DFT results

monoclinic HfSn3S6Se2 (space group Pm), neutral Hf_i defect, periodic cell with 24 atoms | r²SCAN+D3(BJ) | largest displacement magnitude among host-lattice atoms: 2.881 Å
monoclinic ordered Cd0.75Zn0.25S (space group Pm), neutral Cu_i defect, periodic cell with 32 atoms | DFT-r2SCAN | largest displacement magnitude among host-lattice atoms: 0.106 Å
hexagonal Zr6NiGa2 (space group P-62m), neutral Ga_i defect, periodic cell with 27 atoms | DFT-r2SCAN | largest displacement magnitude among host-lattice atoms: 0.712 Å
tetragonal Tl2SeI4 (space group I4/mmm), neutral O_i defect, periodic cell with 28 atoms | DFT-r2SCAN | largest displacement magnitude among host-lattice atoms: 0.452 Å
cubic Na10SrSn12 (space group I-43m), neutral H_i defect, periodic cell with 46 atoms | DFT-r2SCAN | largest displacement magnitude among host-lattice atoms: 0.302 Å
tetragonal Co2PdAl3 (space group P4/mmm), neutral V_Pd defect, periodic cell with 24 atoms | DFT-r2SCAN | largest displacement magnitude among host-lattice atoms: 0.028 Å
V2Te3 (space group R-3c), neutral Te interstitial, 30-atom cell | DFT-PBEsol | largest displacement magnitude among host-lattice atoms: 1.005 Å
orthorhombic RuWO5 (space group Pmma), neutral F_i defect, periodic cell with 28 atoms | DFT-r2SCAN | largest displacement magnitude among host-lattice atoms: 0.385 Å
orthorhombic ordered CdS0.25Se0.75 (space group Amm2), neutral S_i defect, periodic cell with 32 atoms | DFT-r2SCAN | largest displacement magnitude among host-lattice atoms: 1.117 Å
monoclinic RbAuCl4 (space group C2/c), neutral Au_i defect, periodic cell with 36 atoms | DFT-r2SCAN | largest displacement magnitude among host-lattice atoms: 0.334 Å
FeTeO3F (space group P21/c), neutral Cu interstitial, 48-atom cell | DFT-r2SCAN (remark: not the ground state) | largest displacement magnitude among host-lattice atoms: 0.308 Å
TiNi3Si4 (space group Pm), neutral Ti interstitial, 32-atom cell | DFT-r2SCAN (remark: doubtful: a label or description may not fit the structure that was computed) | largest displacement magnitude among host-lattice atoms: 2.326 Å
trigonal ordered HfS0.4Se1.2Te0.4 (space group P3m1), neutral O_i defect, periodic cell with 45 atoms | r²SCAN+D3(BJ) | largest displacement magnitude among host-lattice atoms: 1.911 Å
rhombohedral MgNiO3 (space group R-3), neutral H_i defect, periodic cell with 40 atoms | DFT-r2SCAN | largest displacement magnitude among host-lattice atoms: 0.359 Å
tetragonal WMn2Pt9 (space group P4/mmm), neutral H_i defect, periodic cell with 24 atoms | DFT-r2SCAN | largest displacement magnitude among host-lattice atoms: 0.092 Å
MgTl2SnS4 (space group I-42m), neutral S interstitial, 32-atom cell | DFT-r2SCAN | largest displacement magnitude among host-lattice atoms: 0.605 Å
tetragonal SrGa6 (space group P4/mmm), neutral H_i defect, periodic cell with 28 atoms | DFT-r2SCAN | largest displacement magnitude among host-lattice atoms: 0.031 Å
orthorhombic Hf3Co (space group Cmcm), neutral V_Hf defect (14-fold site), periodic cell with 24 atoms | DFT-r2SCAN | largest displacement magnitude among host-lattice atoms: 0.143 Å
rhombohedral MgSc2HfO6 (space group R3), neutral Sc_i defect, periodic cell with 40 atoms | DFT-r2SCAN | largest displacement magnitude among host-lattice atoms: 0.428 Å
monoclinic ZrSnS4 (space group C2/m), neutral Sn_i defect, periodic cell with 36 atoms | r²SCAN+D3(BJ) | largest displacement magnitude among host-lattice atoms: 0.599 Å
orthorhombic Y3Zn2Al3 (space group Cmcm), neutral Y_i defect, periodic cell with 48 atoms | DFT-r2SCAN | largest displacement magnitude among host-lattice atoms: 0.678 Å
V3MnGa2C2 (space group P3m1), neutral H interstitial, 32-atom cell | DFT-r2SCAN | largest displacement magnitude among host-lattice atoms: 0.088 Å
Na2ThF6 (space group P-31m), neutral Na interstitial, 27-atom cell | DFT-r2SCAN | largest displacement magnitude among host-lattice atoms: 0.191 Å
rhombohedral Ti3Hf2C2N3 (space group R-3m), neutral H_i defect, periodic cell with 40 atoms | DFT-r2SCAN | largest displacement magnitude among host-lattice atoms: 0.157 Å
orthorhombic GeSi8C3 (space group Pmm2), neutral V_Si defect (site 1 of 5), periodic cell with 24 atoms | DFT-r2SCAN | largest displacement magnitude among host-lattice atoms: 0.393 Å
NbPdGe (space group P-62m), neutral H interstitial, 27-atom cell | DFT-r2SCAN | largest displacement magnitude among host-lattice atoms: 0.117 Å
tetragonal TiSiC2 (space group P-4m2), neutral Li_i defect, periodic cell with 32 atoms | DFT-r2SCAN | largest displacement magnitude among host-lattice atoms: 0.100 Å
triclinic Y3PtGa3 (space group P-1), neutral H_i defect, periodic cell with 28 atoms | DFT-r2SCAN | largest displacement magnitude among host-lattice atoms: 0.133 Å
tetragonal Sc2Pd2Pb (space group P4/mbm), neutral N_i defect, periodic cell with 30 atoms | DFT-r2SCAN | largest displacement magnitude among host-lattice atoms: 0.477 Å
BaSr2Ca4 (space group P3m1), neutral Ba vacancy, 28-atom cell | DFT-r2SCAN | largest displacement magnitude among host-lattice atoms: 0.038 Å
tetragonal ordered Ge0.6Si0.4 (space group I41/amd), neutral Ge_i defect, periodic cell with 30 atoms | DFT-r2SCAN | largest displacement magnitude among host-lattice atoms: 1.427 Å
tetragonal HgZn5Te6 (space group P-4m2), neutral Zn_i defect, periodic cell with 24 atoms | DFT-r2SCAN | largest displacement magnitude among host-lattice atoms: 2.572 Å